Simulation summary

Calculations on PuOs2Ge2 (I4/mmm) with LDA yield a V/N of 17.0 Å^3/atom. Calculations on LuBi₃Mo₄N₁₂ (#5) with optB88-vdW yield a calculated bandgap of 1.07 eV.